crystal & symmetry & case & functional & remark & result \\
\hline
TaNiSi & #166 & - & HSEsol & - & calculated VBM–CBM gap 0.00 eV \\
CrB-type NbB & #63 & - & SOGGA11 & - & N(E) within ~0.4 eV of E$_{F}$ 0.247 states/eV per atom \\
BaCo$_{2}$Ga$_{5}$ (1 0 0) surface & #71 & 10.1 Å thick film & r2SCAN+rVV10 & - & N(E) within ~0.2 eV of E$_{F}$ 0.681 states/eV per atom \\
ordered InAs$_{0.5}$Sb$_{0.5}$ & #1 & neutral antimony vacancy defect (site 1 of 2), 32-atom simulation cell, with respect to the elemental phases & PET-OMat-S (machine-learned potential) & - & E$_{f}$ 1.86 eV \\
Hf$_{8}$C$_{5}$N$_{3}$ & #166 & neutral hafnium vacancy defect (next to 4 C and 2 N), supercell size: 32 atoms & DFT (PBEsol) & - & N(E) within ~0.4 eV of E$_{F}$ 0.176 states/eV per atom \\
HgF2 & Fm-3m & (110) surface, 15.7 Å film & vdW-DF & - & specific surface energy 0.59 J/m² \\
GeTe & - & neutral germanium vacancy defect in a sheet, supercell size: 36 atoms & hybrid DFT (HSE06) & doubtful & E$_{vac}$ − E$_{F}$ 5.08 eV \\
Y5BSe4 & I4/m & neutral Se-on-B antisite, 40-atom cell & OFR2 & - & N(E) within ~0.4 eV of E$_{F}$ 0.378 states/eV per atom \\
VMo$_{2}$B$_{2}$ (1 0 1) surface & #127 & 6.9 Å thick film & DFT (PBEsol) & - & specific surface energy 3.89 J/m² \\
TiRuIrSn & #119 & bismuth atom occupying a tin lattice site, 1 of 8 replaced & DFT (r2SCAN) & - & ΔE$_{sub}$ 1.76 eV \\
KAl$_{2}$NbO$_{6}$ (0 0 1) surface & #15 & 11.3 Å thick film & DFT (r2SCAN) & doubtful: it includes the strain energy of another functional's geometry & specific surface energy 1.17 J/m² \\
Cs2SnCl2I2 & I4/mmm & (100) surface, 5.5 Å film & hybrid DFT (HSE06) & - & CBM depth below vacuum 2.10 eV \\
PbO & Pnma & sheet, 2 layers & r2SCAN+rVV10 & - & m$_{e}$* 0.30 m0 \\
Sn$_{3}$CuAg$_{2}$ & #167 & - & r2SCAN-L & - & N(E) within ~0.4 eV of E$_{F}$ 0.378 states/eV per atom \\
scheelite-type SrMoO$_{4}$ & - & cobalt atom occupying a molybdenum lattice site, 1 of 8 replaced & hybrid DFT (HSE06) & - & calculated E$_{gap}$ (HOMO-LUMO) 0.000 eV; net spin magnetisation per cell 3 μB; maximum spin magnetic moment on a single atom 2.033 μB \\
Hf2Ta4NbC7 & I4mm & - & DFT-LDA & doubtful: it includes the strain energy of another functional's geometry & formation energy per atom -0.77 eV/atom \\
RbSb (0 0 1) surface & #19 & 6.4 Å thick film & DFT (PBEsol) & - & E$_{vac}$ − E$_{VBM}$ 2.34 eV \\
Li$_{2}$MgCoF$_{6}$ & #146 & - & RPA@r2SCAN & - & formation energy per atom -3.05 eV/atom \\
Ta$_{4}$Mo$_{2}$C$_{5}$ & #5 & - & r2SCAN+rVV10 & - & formation energy per atom -0.53 eV/atom \\
AuZn$_{5}$ & #189 & - & vdW-DF-C09 & - & N(E) within ~0.2 eV of E$_{F}$ 0.159 states/eV per atom \\
Y$_{2}$SbTe (1 1 0) surface & #123 & 18.3 Å thick film & hybrid DFT (HSE06) & - & calculated VBM–CBM gap 0.00 eV \\
In3P2As & Cc & (010) surface, 6.3 Å film & MVS & - & CBM depth below vacuum 4.47 eV \\
Co$_{7}$Ni$_{2}$ (11-20) surface & #162 & 8.5 Å thick film & DFT (r2SCAN) & - & N(E) within ~0.2 eV of E$_{F}$ 0.844 states/eV per atom; spin polarisation in the vicinity of the Fermi level -70.82 %; maximum spin magnetic moment on a single atom 2.068 μB \\
VSn$_{2}$PtS$_{8}$ & #8 & - & rVV10 & - & total magnetic moment per atom 0.08 μ_B/atom \\